Within r2SCAN, La12Co6Bi in Im-3 is found to have an electrons outside the atoms per formula unit of 0.62.

La2RuAuC in P4/mmm was studied in r2SCAN, where its electrons per atom (filled shells, La 5d) equals 2.0, its band centre from the Fermi level (filled shells, La 5d) equals -2.43 eV, its electrons per atom (filled shells, La 4f) equals 0.2, its band centre from the Fermi level (filled shells, La 4f) equals -1.97 eV, its electrons per atom (filled shells, Ru 4d) equals 7.1 and its band centre from the Fermi level (filled shells, Ru 4d) equals -2.14 eV.

monoclinic Cu₂Sr₃P₄ in #12 was studied in r2SCAN, where its bulk modulus equals 61 GPa.

orthorhombic NbO₂ (niobium dioxide) in #61 was studied in r2SCAN, where its magnetic moment equals 0.00 μB per atom.